[r²SCAN+rVV10] H-saturated Ge(111) (one H bonded to each top Ge atom) after 3.2 H per nm² has been adsorbed, removal of one surface atom as GeH2(g), cell area 1.25 nm² (remark: not checked against measurements; a rebuilt layer, which a real surface needn't reach; an upper bound): E_removal (easiest site found, any ligands from the surface) = 2.41 eV